Formula; Symmetry; System; Method; Remark; Surface energy γ [J m⁻²]
SrMgAs2O7; P21/c; (10-2) surface; DFT (r2SCAN); -; 0.82
Lu11HfSb3SiO28; C2/m; (30-1) surface; DFT (r2SCAN); -; 1.12
Zn5Al7; P-3m1; (01-14) surface; DFT (r2SCAN); -; 0.77
K2Cu4S3; C2/m; (100) surface; DFT (r2SCAN); -; 0.24
Li8Hg; I4/mmm; (100) surface; DFT (r2SCAN); -; 0.55
Zn16Ti7SnO32; C2/m; (22-1) surface; DFT (r2SCAN); may be polar; 1.39
AgZnGaSe3; C222; (011) surface; r2SCAN+rVV10; -; 0.45
Cu3Ga3Te4Se2; C2; (70-1) surface; DFT (r2SCAN); -; 0.40
TaRhGa; P6_3/mmc; (10-12) surface; DFT (r2SCAN); -; 1.99
Mn2FeCoP2; Pmc21; (010) surface; DFT (r2SCAN); -; 1.94
HfIr2; I41/amd; (118) surface; DFT (r2SCAN); -; 2.71
Th5Tc3; P6_3/mcm; (10-13) surface; DFT (PBEsol); -; 1.26